DFT results

formula, case, theory, remark, partial charge on the central Mo from IAO population analysis [e], IAO charge on the leaving O [e]
"TS2 (Mo–O bond cleavage, MoO3 model cluster MoO2(OH)-OMoO2OH, aqueous F⁻ etchant)", "3 further explicit waters, etchant at 1 mol/L, a path on which the metal first binds the new group; at this point: Mo-O breaks", ωB97M-V/SMD//B3LYP-D4, the vibrations don't confirm a saddle, 1.95, -0.78